CuAu-ordered InGaP2 (P-4m2) was studied in WC (remark: doubtful: it includes the strain energy of another functional's geometry), where its energy of mixing from InP and GaP in the F-43m structure equals 24.33 meV/atom.